formula, theory, remark, result
InxAl1−xSb (x = 0.3125)–MgSe1−xTex (x = 0.6875) heterointerface on a (110) Zn0.5625Cd0.4375Te substrate, HSE06 + spin-orbit coupling, this method failed a lab check: barrier for electrons, conduction-band edge of MgSe0.3125Te0.6875 above that of In0.3125Al0.6875Sb -0.042 eV
CaZrxTi1−xO3 (x = 0.25)–LaxBi1−xGaO3 (x = 0.5) heterointerface on a (001) K0.5Na0.5TaO3 substrate, a dielectric-dependent hybrid + spin-orbit coupling, this method failed a lab check: barrier for electrons, conduction-band edge of La0.5Bi0.5GaO3 above that of CaZr0.25Ti0.75O3 0.837 eV
PbZrxHf1−xO3 (x = 0.75)–SrxPb1−xTiO3 (x = 0.5) heterointerface on a (001) NdScO3 substrate, a dielectric-dependent hybrid + spin-orbit coupling, this method failed a lab check: barrier for electrons, conduction-band edge of Sr0.5Pb0.5TiO3 above that of PbZr0.75Hf0.25O3 -0.140 eV
In0.25Al0.5625Ga0.1875As0.0625P0.9375/In0.4375Al0.5625P on GaAs(001), HSE06 + spin-orbit coupling, -, conduction-band edge of In0.4375Al0.5625P above that of In0.25Al0.5625Ga0.1875As0.0625P0.9375 0.069 eV; valence-band edge of In0.25Al0.5625Ga0.1875As0.0625P0.9375 above that of In0.4375Al0.5625P 0.112 eV; computed band gap of In0.25Al0.5625Ga0.1875As0.0625P0.9375 1.996 eV; computed band gap of In0.4375Al0.5625P 2.177 eV
Si1−xGex (x = 0.375)–Si heterointerface on a (001) Si0.25Ge0.75 substrate, HSE06 + spin-orbit coupling, -, conduction-band edge of Si above that of Si0.625Ge0.375 -0.316 eV; valence-band edge of Si0.625Ge0.375 above that of Si 0.178 eV; computed band gap of Si0.625Ge0.375 0.765 eV; computed band gap of Si 0.627 eV
β-(InxGa1−x)2O3 (x = 0.125)–β-(AlxGa1−x)2O3 (x = 0.125) heterointerface on a (001) β-In0.25Ga1.75O3 substrate, a dielectric-dependent hybrid + spin-orbit coupling, -, conduction-band edge of β-Al0.25Ga1.75O3 above that of β-In0.25Ga1.75O3 0.282 eV; computed band gap of β-In0.25Ga1.75O3 4.739 eV; computed band gap of β-Al0.25Ga1.75O3 4.956 eV
InxGa1−xAs (x = 0.6875)–InAs1−xPx (x = 0.75) heterointerface on a (001) InP substrate, HSE06 + spin-orbit coupling, -, conduction-band edge of InAs0.25P0.75 above that of In0.6875Ga0.3125As 0.294 eV; valence-band edge of In0.6875Ga0.3125As above that of InAs0.25P0.75 0.323 eV; computed band gap of In0.6875Ga0.3125As 0.477 eV; computed band gap of InAs0.25P0.75 1.094 eV
In0.625Al0.375As0.625P0.375–In0.625Al0.375As0.8125P0.1875 heterointerface on a (001) InP substrate, HSE06 + spin-orbit coupling, -, conduction-band edge of In0.625Al0.375As0.8125P0.1875 above that of In0.625Al0.375As0.625P0.375 -0.085 eV; valence-band edge of In0.625Al0.375As0.625P0.375 above that of In0.625Al0.375As0.8125P0.1875 -0.060 eV; computed band gap of In0.625Al0.375As0.625P0.375 1.472 eV; computed band gap of In0.625Al0.375As0.8125P0.1875 1.326 eV
ZnS0.375Se0.625/GaAs0.75P0.25 on GaAs(110), HSE06 + spin-orbit coupling, this method failed a lab check: barrier for electrons, conduction-band edge of GaAs0.75P0.25 above that of ZnS0.375Se0.625 0.074 eV
SrZrO3/Ba0.5Pb0.5TiO3 on PrScO3(001), a dielectric-dependent hybrid + spin-orbit coupling, this method failed a lab check: barrier for electrons, conduction-band edge of Ba0.5Pb0.5TiO3 above that of SrZrO3 -2.003 eV
Al0.625Ga0.375As0.75Sb0.25–Al0.75Ga0.25As0.375Sb0.625 heterointerface on a (001) InP substrate, HSE06 + spin-orbit coupling, -, conduction-band edge of Al0.75Ga0.25As0.375Sb0.625 above that of Al0.625Ga0.375As0.75Sb0.25 0.130 eV; valence-band edge of Al0.625Ga0.375As0.75Sb0.25 above that of Al0.75Ga0.25As0.375Sb0.625 -0.190 eV; computed band gap of Al0.625Ga0.375As0.75Sb0.25 1.469 eV; computed band gap of Al0.75Ga0.25As0.375Sb0.625 1.409 eV
AlAs0.125P0.125Sb0.75–In0.375Ga0.625P0.4375Sb0.5625 heterointerface on a (110) InP substrate, HSE06 + spin-orbit coupling, -, conduction-band edge of In0.375Ga0.625P0.4375Sb0.5625 above that of AlAs0.125P0.125Sb0.75 -0.146 eV; valence-band edge of AlAs0.125P0.125Sb0.75 above that of In0.375Ga0.625P0.4375Sb0.5625 -0.139 eV; computed band gap of AlAs0.125P0.125Sb0.75 1.090 eV; computed band gap of In0.375Ga0.625P0.4375Sb0.5625 0.805 eV